Computed values

| Compound | Method | Remark | Activation energy relative to the separately adsorbed reactants [eV] |
|---|---|---|---|
| the reaction BCl* + H* → HCl* + B* on Ru(0001) | rev-vdW-DF2 | this method missed its lab check; only an estimate, as no saddle converged | 2.01 |
| cyclo[C(CHCH2)CHCHCHCHCH]* + O* → cyclo[C(CHCH)CHCHCHCHCH]* + OH* on Mo(111) | optB88-vdW//rev-vdW-DF2 | the same calculation in rev-vdW-DF2 missed its lab check | 1.10 |
| reaction CH2C(O)CHC(CH2)O* + O* → CH2C(O)CHC(CH)O* + OH* on the Rh(211) surface | optB88-vdW//rev-vdW-DF2 | the same calculation in rev-vdW-DF2 missed its lab check | 1.49 |